Simulation summary

[HSE] tetragonal ZnBeGe2As4 (space group No. 82), H interstitial defect: transition level above valence band (+1/-1) = 0.88 eV, transition level below conduction band (+1/-1) = 0.42 eV
[r2SCAN + spin-orbit coupling] Sr3P14 (space group P21/c): undoped Seebeck coefficient (best conducting, 900 K) = -864 μV/K, undoped Seebeck coefficient (second, 900 K) = -348 μV/K
[r2SCAN+rVV10] monoclinic AuCsTe3 (space group No. 15), recoil-free γ-ray resonance absorption by gold-197: quadrupole splitting (Au) = -4.51 mm/s, field gradient Vzz (Au) = -42.5 ×10²¹ V/m², field gradient's asymmetry (Au) = 0.01
[r²SCAN] Cs2Pa3IrO12 (space group C2/m), 193Ir Mössbauer spectrum: quadrupole splitting (Ir) = -2.28 mm/s, field gradient Vzz (Ir) = -14.8 ×10²¹ V/m², field gradient's asymmetry (Ir) = 0.05
[r2SCAN with HSE06 band edges] pyrite-type SiN2, O incorporated on the N sublattice, in equilibrium with the host's decomposition products: formation energy with Fermi level at valence band top (charge +1) = 0.61 eV
[r2SCAN + spin-orbit coupling] tetragonal Rh4FeCr3 (space group No. 139): orbital moments (spins along c, Fe) = 0.051 μB, orbital moments (spins along c, Rh) = 0.016 μB, orbital moments (spins along a, Fe) = 0.053 μB, orbital moments (spins along a, Rh) = 0.015 μB
[r²SCAN] orthorhombic Mo2NbFeSe8 (space group No. 25): Curie temperature = 204 K, magnon bandwidth = 571 meV
[r2SCAN + spin-orbit coupling] LiRhF6 (space group R-3): orbital moments (spins along [1 −0.11 0.79], Rh) = 0.145 μB, orbital moments (spins along [1 −0.11 0.79], F) = 0.015 μB, orbital moments (spins along [1 −0.33 −0.21], Rh) = 0.136 μB, orbital moments (spins along [1 −0.33 −0.21], F) = 0.013 μB
[HSE06 + spin-orbit coupling] LiYSiO4 (space group P21/c), holes: highest power factor over relaxation time (600 K) = 12 ×10¹⁰ W/(m K² s), highest power factor over relaxation time (900 K) = 15 ×10¹⁰ W/(m K² s)
[r2SCAN+rVV10] monoclinic Fr5Sb2Br12 (space group No. 12): net spin moment (with spin-orbit coupling) = 0.93 μB per formula unit
[r²SCAN] tetragonal Pt3IrCa2Ge4 (space group No. 115): quadrupole coupling size (Ir) = 33.3 MHz, highest NQR line (Ir) = 16.6 MHz
[DD-RSH-CAM] cubic RhPSe (space group No. 198), P vacancy defect: transition level above valence band (+1/0) = 0.63 eV, transition level below conduction band (+1/0) = 1.03 eV